Simulation summary

HSE gives Ti2LiYO6 (Pmn21, no. 31) a calculated Eg of 4.45 eV.